When LiGaS₂ (lithium gallium disulfide) (P4̄m2, tetragonal) is calculated with vdW-DF3-opt2, the magnetic moment is 0.00 μB per atom. When Ba2CrRuO6 (P-3m1) is calculated with r2SCAN+U, the volume is 14.3 Å³ per atom. When Lu₂CuAlO₅ (P6̄m2, hexagonal) is calculated with r2SCAN, the formation energy is -3.11 eV per atom. When Fe₉NbO₁₆ (P3m1, trigonal) is calculated with r2SCAN+U, the largest atomic moment is 3.91 μB, the magnetisation is 0.61 T and the lead of parallel spins over the best other order is -170 meV per magnetic atom. We ran PBE on HfGa₃ (Pm3̄m, cubic) (no spin) and found that its calculated band gap is 0.00 eV. We ran PBE on Li2ZnSi (F-43m) and found that its density is 3.23 g/cm³ and its cohesive energy is 2.49 eV/atom. We ran r2SCAN+rVV10 on PtI₄ (platinic iodide) (I4₁/a, tetragonal) and found that its formation energy is -0.17 eV per atom. Measurements on PtI4 (phase not stated) find a formation enthalpy of -72.8 kJ/mol (298 K). When K₂MgHfS₄ (P2/m, monoclinic) is calculated with r2SCAN+rVV10, the formation energy is -1.73 eV per atom. When LuCuTe₂ (R3m, rhombohedral) is calculated with r2SCAN+rVV10, the density is 7.40 g/cm³, the energy above competing phases is 28 meV/atom and the cohesive energy is 4.37 eV/atom. When NH₄NiCl₃ (P6₃, hexagonal) is calculated with r2SCAN, the density is 2.44 g/cm³, the energy above competing phases is -2 meV/atom and the cohesive energy is 3.32 eV/atom. When Rb₂NiMnBr₆ (P4/mbm, tetragonal) is calculated with r2SCAN+U+rVV10, the largest atomic moment is 4.50 μB, the magnetisation is 0.00 T and the lead of parallel spins over the best other order is -95.1 meV per magnetic atom. We ran r2SCAN+rVV10 on Cs₂Li₂ZrSe₄ (C222, orthorhombic) and found that its magnetic moment is 0.00 μB per atom.